First-principles data

Task: estimate the HSE06 result for Ga on Si's site next to Mg on Si's site in 4H-SiC in P63mc (in its lowest form at each charge) (remark: not checked against measurements).
Answer: change in defect formation energy at -1.5% volumetric strain under hydrostatic deformation, charge state 0 260 meV, change in defect formation energy at +1.5% volumetric strain under hydrostatic deformation, charge state 0 -257 meV, formation enthalpy change of the defect in charge state 0 with -2% equibiaxial strain in the (001) plane 670 meV, formation enthalpy change of the defect in charge state 0 with +2% equibiaxial strain in the (001) plane -721 meV, strain-induced shift in formation energy for the lowest-energy defect orientation, uniaxial stress along [100], -1% strain, q = 0 127 meV and strain-induced shift in formation energy for the lowest-energy defect orientation, uniaxial stress along [100], +1% strain, q = 0 -147 meV

Q: What does HSE06 give for C on O's site next to Zn on Al's site in α-Al2O3 in R-3c (in its lowest form at each charge) (remark: the supercell may bias an open shell's anisotropy; not checked against measurements)?
A: The change in defect formation energy at -1.5% volumetric strain under hydrostatic deformation, charge state -1, Fermi level at the VBM is 261 meV, the change in defect formation energy at +1.5% volumetric strain under hydrostatic deformation, charge state -1, Fermi level at the VBM is -258 meV, the change in defect formation energy at -2% biaxial strain in the (001) plane for charge state -1, with the Fermi level at the VBM is 437 meV, the change in defect formation energy at +2% biaxial strain in the (001) plane for charge state -1, with the Fermi level at the VBM is -676 meV, the formation enthalpy change of the defect in charge state -1 with uniaxial loading along [100] to -1% strain, preferred orientation, Fermi energy at the valence-band edge is 45 meV and the formation enthalpy change of the defect in charge state -1 with uniaxial loading along [100] to +1% strain, preferred orientation, Fermi energy at the valence-band edge is -161 meV.

Q: What does HSE06 give for the complex formed by Ga on the Zr site and Cl on the O site in monoclinic zirconia in No. 14 (minimum-energy configuration at every charge state) (remark: not checked against measurements)?
A: The change in defect formation energy at -1.5% volumetric strain under hydrostatic deformation, charge state 0 is 112 meV, the change in defect formation energy at +1.5% volumetric strain under hydrostatic deformation, charge state 0 is -136 meV, the formation enthalpy change of the defect in charge state 0 with +2% equibiaxial strain in the (001) plane is -112 meV, the formation energy relative to the unstrained crystal at -1% strain under [100] uniaxial stress, defect charge 0 is 25 meV and the formation energy relative to the unstrained crystal at +1% strain under [100] uniaxial stress, defect charge 0 is -28 meV.

Q: What does HSE06 give for the complex formed by Ta on the Hf site and Ca on the Hf site in m-hafnium oxide (minimum-energy configuration at every charge state) (remark: the pair may not be bound; the supercell may bias an open shell's anisotropy; a charge isn't stable at this strain; not checked against measurements)?
A: The change in defect formation energy at -1.5% volumetric strain under hydrostatic deformation, charge state -3, Fermi level at the VBM is 235 meV.

Q: What does HSE06 give for P on Si's site next to a vacancy of Hf in HfSiO4 in I41/amd (in its lowest form at each charge) (remark: not checked against measurements)?
A: The change in defect formation energy at -1.5% volumetric strain under hydrostatic deformation, charge state -1, Fermi level at the VBM is 66 meV, the change in defect formation energy at +1.5% volumetric strain under hydrostatic deformation, charge state -1, Fermi level at the VBM is -125 meV, the change in defect formation energy at -2% biaxial strain in the (001) plane for charge state -1, with the Fermi level at the VBM is -32 meV, the change in defect formation energy at +2% biaxial strain in the (001) plane for charge state -1, with the Fermi level at the VBM is -336 meV, the formation enthalpy change of the defect in charge state -1 with uniaxial loading along [100] to -1% strain, preferred orientation, Fermi energy at the valence-band edge is -48 meV and the formation enthalpy change of the defect in charge state -1 with uniaxial loading along [100] to +1% strain, preferred orientation, Fermi energy at the valence-band edge is -123 meV.

Task: estimate the HSE06 result for the complex formed by P on the N site and Cd on the Ga site in gallium nitride (minimum-energy configuration at every charge state) (remark: the pair may not be bound; not checked against measurements).
Answer: change in defect formation energy at -1.5% volumetric strain under hydrostatic deformation, charge state -1, Fermi level at the VBM 423 meV, change in defect formation energy at +1.5% volumetric strain under hydrostatic deformation, charge state -1, Fermi level at the VBM -413 meV, change in defect formation energy at -2% biaxial strain in the (001) plane for charge state -1, with the Fermi level at the VBM 868 meV, change in defect formation energy at +2% biaxial strain in the (001) plane for charge state -1, with the Fermi level at the VBM -997 meV, formation enthalpy change of the defect in charge state -1 with uniaxial loading along [100] to -1% strain, preferred orientation, Fermi energy at the valence-band edge 108 meV and formation enthalpy change of the defect in charge state -1 with uniaxial loading along [100] to +1% strain, preferred orientation, Fermi energy at the valence-band edge -186 meV

Task: estimate the HSE06 result for the complex formed by Mg on the Ga site and a Ga-on-As antisite in gallium arsenide (minimum-energy configuration at every charge state).
Answer: change in defect formation energy at -1.5% volumetric strain under hydrostatic deformation, charge state 0 91 meV, change in defect formation energy at +1.5% volumetric strain under hydrostatic deformation, charge state 0 -96 meV, formation energy shift for q = 0 under -2% in-plane biaxial strain on (001), energetically preferred orientation 19 meV, formation energy shift for q = 0 under +2% in-plane biaxial strain on (001), energetically preferred orientation -211 meV, strain-induced shift in formation energy for the lowest-energy defect orientation, uniaxial stress along [110], -1% strain, q = 0 -14 meV and strain-induced shift in formation energy for the lowest-energy defect orientation, uniaxial stress along [110], +1% strain, q = 0 -92 meV

Q: What does HSE06 give for the complex formed by a Be vacancy and F on the O site in wurtzite beryllium oxide (minimum-energy configuration at every charge state) (remark: not checked against measurements)?
A: The change in defect formation energy at -1.5% volumetric strain under hydrostatic deformation, charge state 0 is 57 meV, the change in defect formation energy at +1.5% volumetric strain under hydrostatic deformation, charge state 0 is -66 meV, the formation enthalpy change of the defect in charge state 0 with -2% equibiaxial strain in the (001) plane is 59 meV, the formation enthalpy change of the defect in charge state 0 with +2% equibiaxial strain in the (001) plane is -155 meV, the strain-induced shift in formation energy for the lowest-energy defect orientation, uniaxial stress along [100], -1% strain, q = 0 is -3 meV and the strain-induced shift in formation energy for the lowest-energy defect orientation, uniaxial stress along [100], +1% strain, q = 0 is -41 meV.